First-principles data

At the DFT (r2SCAN) level, P21/c HfO2 with 6.25% of the cations replaced by Sm, charge-balanced by O vacancies at 1.56% site concentration (0 GPa, Hf30Sm2O63 quasirandom supercell, single configuration) (remark: not checked against measurements) shows an energy relative to the polar Pca21 phase of -44.5 meV per formula unit.
According to hybrid DFT (HSE06), Cr at the Ga position (CrGa) in monoclinic gallium sesquioxide (Ga site surrounded by 6 O atoms averaging 2.00 Å away, m_tot(q = +1) = 2 μB, m_tot(q = 0) = 3 μB) (remark: such barriers missed their lab check, and real ones can be far lower) has a classical capture barrier from the configuration-coordinate curves (electron capture at charge +1) of 0.99 eV and a Marcus capture barrier (electron capture at charge +1) of 1.12 eV.
At the DFT (r2SCAN) level, an In atom (with a share of the trapped electrons; neighbours O at 2.14, 2.15, 2.31 and 2.33 Å; nearest metal In at 3.04 Å; 2.55 Å from the defect) at interstitial H (charge -1; as a hydroxyl; nearest metals In at 2.5 Å, In at 2.6 Å, In at 2.7 Å, Zn at 2.8 Å and In at 2.8 Å) in amorphous oxide with a metal composition of In:Ga:Zn = 3:1:1 (remark: not checked against measurements; a learned potential made the glass; metals trap two of the electrons, and in HSE06 such forms are almost never as stable as charge +1; includes a lasting rearrangement of the glass; without the cell's charged background, about 0.2 eV higher per unit of positive charge; with the core hole its sign may differ) shows an initial-state In 1s binding-energy shift (relative to its element's mean in the defect-free film) of 0.25 eV and an initial-state In 1s binding-energy shift (relative to the same atom without the defect) of 0.28 eV.
According to LC-ωPBE-D3(BJ)/SMD//B3LYP-D4, Si-O bond breaking by HF in the water-solvated Si(CH3)2(OH)-OSi(OH)3 cluster model of a low-permittivity organosilicate (1 M etchant, 3 more waters treated explicitly, associative channel) (remark: this method missed its lab check) has a Gibbs energy barrier at 25 °C (largest rise from the reactants or any minimum reached first) of 88.1 kJ/mol and a log10 of the Eyring rate per bond in s⁻¹ (25 °C, 1 mol/L of etchant) of -2.6.
According to DFT (r2SCAN), an In atom (bonded to 6 O; 3.85 Å from the defect) at an O vacancy (charge 0; the missing O was bonded to 2 Ga and 1 Zn; nearest metals Ga at 1.6 Å, Ga at 1.6 Å, Zn at 2.0 Å, Zn at 3.8 Å and In at 3.8 Å) in amorphous InGaZnO4 (remark: such values missed their lab check, which had only other elements; a learned potential made the glass) has a quadrupole coupling C_Q of ¹¹⁵In of -231 MHz and a field-gradient asymmetry η of 0.73.
At the r²SCAN+rVV10 level, benzotriazole adsorbed on bare W(110) (coverage 0.88 per nm², intact) shows a deformation energy of the surface of 0.49 eV, a deformation energy of the adsorbate of 3.22 eV, an interaction energy of the deformed adsorbate and surface of -8.00 eV and a nonlocal dispersion term of the adsorption energy of -0.96 eV.
According to transition-state theory on optB88-vdW//r²SCAN+rVV10 (no better than guessing on published processes), the initial uptake of bis(ethylcyclopentadienyl)ruthenium after the inhibitor 1-hexyne (100 Pa; a layer with a one-molecule gap in each cell wherever it stays) on clean Ru(0001) vs. a-Si3N4 bearing 4.3 NH2/nm² and 4.3 NH/nm² (precursor supplied at 10 Pa) (remark: r2SCAN+rVV10 missed its lab check on sticking probabilities; first steps on ideal surfaces, not a film's selectivity; one patch of a glass that a learned potential made; the slab has a lower form; this approach missed its lab check on selectivity; uptake on Ru(0001) is rough; uptake on Si3N4 is rough) has a log10 of the uptake rate on Ru(0001) over that on Si3N4 (150 °C) of -6.8, a log10 of the uptake rate on Ru(0001) over that on Si3N4 (250 °C) of -5.6 and a log10 of the uptake rate on Ru(0001) over that on Si3N4 (350 °C) of -4.7.
According to transition-state theory on r²SCAN+rVV10, a lone Mo adatom on the Mg-alloyed Ta(110) surface, with Mg in 25% of top-layer sites (remark: not checked against measurements; the search for paths was incomplete; the adatom is metastable, as it's lower once it enters or rearranges the surface; a saddle lies slightly off the traced path; the added element's arrangement is assumed; the prefactor is assumed, and may be tenfold off) has a rate per path of exchange with a surface atom (25 °C) of 0.25 s⁻¹, a rate per path of exchange with a surface atom (100 °C) of 130 s⁻¹, a rate per path of exchange with a surface atom (250 °C) of 170000 s⁻¹ and a rate per path of exchange with a surface atom (400 °C) of 8.7e+06 s⁻¹.
According to ωB97M-V/SMD//B3LYP-D4 with 12 explicit outer waters, the aqueous equilibrium [SiO2(OH)2]²⁻ + H4SiO4 ⇌ [SiO(H2SiO4)(OH)2]²⁻ + H2O (ligand, in any protonation state: silicate) (remark: not checked against measurements, and ωB97M-V/SMD's mean absolute error on binding constants is 1.8 log units) has a log10 of the equilibrium constant at 25 °C of 2.6 and a standard Gibbs energy of reaction at 25 °C of -14.9 kJ/mol.
According to ωB97X-D3(BJ), gaseous Bi(vinyl)3 (name: trivinylbismuth) has a Bi-C distance (center to ligand) of 2.216 Å and a C-Bi-C angle of 95 degrees.
According to optB86b-vdW, a 5-layer stack of MoS2 in AbA BcB CbC AcA CaC stacking (stacking sequence read from the bottom up, capital letters denote anions) (remark: not checked against measurements) has a lattice constant (fixed at the lone layer's) of 3.161 Å, an interlayer binding energy (per interface) of 25.29 meV/Å², an electrostatic potential step (vacuum above minus below) of -0.1 mV and an out-of-plane 2D polarization (positive upward) of -0.001 pC/m.
According to ωB97M-V//ωB97X-D3(BJ), gaseous AlH(AsH3) (name: (arsine)hydridoaluminium) has a Al 3p share of the extra electron's orbital in the rearranged anion of 70 %, a Al 3s share of the extra electron's orbital in the rearranged anion of 13 %, a H 1s share of the extra electron's orbital in the rearranged anion of 8 %, a share of the extra electron's orbital in the rearranged anion that lies outside the free atoms' occupied shells of 6 % and a root-mean-square radius of the extra electron's orbital in the rearranged anion of 2.2 Å.
At the PBE0-D3(BJ)/SMD//B3LYP-D4 level, H2SO4-promoted Si–N hydrolysis of the silicon nitride model cluster Si(NH2)3-NHSiH3 in water (associative reaction path, 1 M etchant as a preformed complex, 3 added explicit waters) (remark: this method missed its lab check; the change with temperature is unreliable; probably overstates the barrier, as another protonated group would leave first; another path, with a much lower barrier, may be taken instead; ωB97M-V's Si-N barriers are far below those from measured etch rates) shows a log10 of the Eyring rate per bond in s⁻¹ (80 °C, 1 mol/L of preassociated etchant) of 6.5 and a log10 of the Eyring rate per bond in s⁻¹ (160 °C, 1 mol/L of preassociated etchant) of 7.7.
According to r²SCAN ΔSCF on r²SCAN+rVV10 geometries, a Si atom (in C2H7OSi; bonded to O and 2 C, and to O of the surface) of the adsorbed product of the step O-SiMe2(NMe2)* + H2O → O-SiMe2(OH)* + HNMe2 (earlier: SiMe2(NMe2)2 binds at O-H and loses NMe2 as HNMe2) on hydroxylated m-HfO2(-111) with terminal and bridging OH coverages of 2.3 and 2.3 nm⁻² (coverage 0.76 × 10¹⁴ cm⁻²) (remark: not checked against measurements; the product may have lower forms) has a core-level Si 2p3/2 binding-energy shift (relative to Si bonded to 2 N and 2 C in gaseous SiMe2(NMe2)2) of 0.67 eV, an initial-state part of the Si 2p3/2 shift (relative to Si bonded to 2 N and 2 C in gaseous SiMe2(NMe2)2) of 1.43 eV and a final-state (screening) part of the Si 2p3/2 shift (relative to Si bonded to 2 N and 2 C in gaseous SiMe2(NMe2)2) of -0.76 eV.
According to DFT (r2SCAN), polar orthorhombic (Pca21) Hf0.5Zr0.5O2 with Sc on 12.5% of the cation sites and compensating vacancies on 3.12% of the O sites (stress-free, one quasi-random Hf14Zr14Sc4O62 cell, single domain, axis 1 the long one and 3 along the polarization as counted from fluorite) (remark: not checked against measurements) has an elastic constant C11 of 321 GPa, an elastic constant C22 of 390 GPa, an elastic constant C33 of 402 GPa, an elastic constant C23 of 130 GPa, an elastic constant C13 of 99 GPa and an elastic constant C12 of 131 GPa.
At the HSE06 on r²SCAN geometries level, an O atom (neighbours In at 2.11 Å (which has 6 O), In at 2.12 Å (6 O), In at 2.14 Å (5 O), In at 2.32 Å (6 O); 3.54 Å from the defect) at an O vacancy (charge +2; the missing O was bonded to 3 In; nearest metals In at 1.9 Å, In at 2.2 Å, In at 2.6 Å, In at 3.5 Å and In at 3.7 Å) in amorphous In-Ga-Zn oxide (In:Ga:Zn = 10:1:1) (remark: such values missed their lab check; a learned potential made the glass; the structure isn't a minimum in HSE06; includes a lasting rearrangement of the glass) shows a quadrupole coupling C_Q of ¹⁷O of 2.31 MHz and a field-gradient asymmetry η of 0.62.